Simulation summary

Neutral antisite Ti on the Zr sublattice (TiZr) in ordered Zr0.5Ti0.5Se2 (C2/m, #12) (36-atom cell, chemical potentials of the pure elements) was studied in r²SCAN+D3(BJ), where its formation energy equals 0.81 eV.
Neutral antisite Pd on the Ti sublattice (PdTi) in Ti2MoPd (Fm-3m, #225) (periodic cell with 32 atoms) was studied in DFT-PBEsol, where its density of states within about 0.4 eV of the Fermi level equals 0.693 states/eV per atom.
A Cr dopant on an Al site (CrAl) in cubic AlSb (1/16 substitution) was studied in DFT (LDA), where its net spin moment of the cell equals 3 μB and its largest spin moment on one atom equals 3.014 μB.
Within DFT-HSE06, neutral antisite Al on the Rh sublattice (AlRh) in RhCu2Al4 (Cmmm, #65) (periodic cell with 42 atoms) is found to have a density of states within about 0.4 eV of the Fermi level of 0.160 states/eV per atom.
Within MACE-MPA-0 (machine-learned potential), Ti6C5O (C2/m, #12) is found to have a bulk modulus of 271 GPa.
Within DFT-HSE06, an As dopant on a Cu site (AsCu) in chalcopyrite CuAlSe2 (I-42d, #122) (1/10 substitution) is found to have a calculated widest gap near the Fermi level of 1.704 eV and a calculated gap between filled and empty levels of 1.704 eV. Measurements on undoped CuAlSe2 (I-42d) find a band gap of 2.6 eV.
Within rVV10, a neutral S-on-Hf antisite in Hf2Zr2NbS10 (P-3m1) (45-atom cell, from the pure elements) is found to have a formation energy of 6.22 eV.
Hf substituting for Ti (3-fold site) in Ti2W2C3 (R3m) (1 in 8) was studied in r²SCAN+rVV10+SOC, where its density of states within about 0.4 eV of the Fermi level equals 0.408 states/eV per atom.
Within SOGGA, the (010) surface of Ti4Fe2As3 (Amm2, #38) (22.1 Å slab) (remark: doubtful) is found to have a work function of 3.93 eV.
ordered Cs0.75K0.25AgF3 (P422, #89) was studied in LAK, where its calculated band gap equals 0.00 eV.
Neutral antisite Cu on the Pd sublattice (CuPd) (site 2 of 7) in Pd14CuBi (Amm2, #38) (32-atom cell, chemical potentials of the pure elements) was studied in MACE-MPA-0 (machine-learned potential), where its formation energy equals -0.23 eV.
PtPd3P (C2/m, #12) was studied in LAK, where its density of states within about 0.4 eV of the Fermi level equals 0.430 states/eV per atom.